Calculated properties

Compound & Symmetry & Method & Result & experiment \\
\hline
Bi$_{2}$Nb$_{3}$S$_{6}$ & P$\bar{6}$2m, #189 & PBEsol & calculated density 6.07 g/cm³; electronic DOS g(E$_{F}$) 0.38 per eV per atom & - \\
YNbCo$_{2}$Ge$_{2}$Si$_{2}$ & Immm, #71 & PBEsol & calculated density 6.88 g/cm³; electronic DOS g(E$_{F}$) 0.46 per eV per atom & - \\
Lu$_{2}$SnTe$_{4}$ & Fd$\bar{3}$m, #227 & r²SCAN+rVV10 & calculated density 6.41 g/cm³; E$_{hull}$ (compound itself excluded from the hull) 106 meV atom⁻¹; cohesive energy 4.32 eV per atom & - \\
ScTiN$_{2}$ & P4/mmm, #123 & r2SCAN & calculated density 4.85 g/cm³; cohesive energy 6.60 eV per atom; electronic DOS g(E$_{F}$) 0.28 per eV per atom & - \\
K$_{3}$Cd$_{2}$ZnSb$_{3}$ & P$\bar{6}$2m, #189 & r²SCAN+rVV10 & calculated density 4.37 g/cm³; E$_{hull}$ (compound itself excluded from the hull) 31 meV atom⁻¹; cohesive energy 2.20 eV per atom & - \\
CaGaTeBr$_{3}$ & P3m1, #156 & r²SCAN+D3 & calculated density 4.06 g/cm³; E$_{hull}$ (compound itself excluded from the hull) 16 meV atom⁻¹ & - \\
SrRu$_{2}$Sb$_{2}$ & I4/mmm, #139 & PBEsol & calculated density 8.02 g/cm³; electronic DOS g(E$_{F}$) 0.34 per eV per atom & - \\
HfMo$_{3}$N$_{4}$ & P$\bar{3}$m1, #164 & PBE & calculated density 10.31 g/cm³; E$_{hull}$ (compound itself excluded from the hull) 128 meV atom⁻¹; cohesive energy 6.40 eV per atom; electronic DOS g(E$_{F}$) 0.34 per eV per atom & - \\
Al$_{6}$PbSi$_{4}$ & R$\bar{3}$c, #167 & r2SCAN & calculated density 3.98 g/cm³; E$_{hull}$ (compound itself excluded from the hull) 325 meV atom⁻¹; cohesive energy 3.59 eV per atom; electronic DOS g(E$_{F}$) 0.41 per eV per atom & - \\
BiHg$_{2}$F$_{5}$ & Amm2, #38 & optB86b-vdW & calculated density 8.54 g/cm³; E$_{hull}$ (compound itself excluded from the hull) 54 meV atom⁻¹ & - \\
BaCaIrH$_{7}$ & P3m1, #156 & PBE & calculated density 4.93 g/cm³; E$_{hull}$ (compound itself excluded from the hull) 8 meV atom⁻¹; cohesive energy 3.26 eV per atom & - \\
cubic molybdenum monocarbide & Fm$\bar{3}$m, #225 & r2SCAN & calculated density 8.65 g/cm³; E$_{hull}$ (compound itself excluded from the hull) 319 meV atom⁻¹; cohesive energy 6.46 eV per atom; electronic DOS g(E$_{F}$) 0.58 per eV per atom & density 9.15 g/cm³ (fcc) \\
Bi2TaO5F & Pca21 & r2SCAN & calculated density 9.47 g/cm³; E$_{hull}$ (compound itself excluded from the hull) -1 meV atom⁻¹; cohesive energy 5.33 eV per atom & - \\
K$_{3}$BaSbTe & Pmmn, #59 & r²SCAN+rVV10 & calculated density 3.71 g/cm³; E$_{hull}$ (compound itself excluded from the hull) 18 meV atom⁻¹; cohesive energy 2.81 eV per atom & - \\
SrAgBi & P6$_{3}$/mmc, #194 & r2SCAN & calculated density 7.41 g/cm³; E$_{hull}$ (compound itself excluded from the hull) -35 meV atom⁻¹; electronic DOS g(E$_{F}$) 0.01 per eV per atom & - \\
Nb$_{9}$Pd & Cmmm, #65 & r²SCAN+rVV10 & calculated density 8.94 g/cm³; E$_{hull}$ (compound itself excluded from the hull) 16 meV atom⁻¹; cohesive energy 6.60 eV per atom; electronic DOS g(E$_{F}$) 1.12 per eV per atom & - \\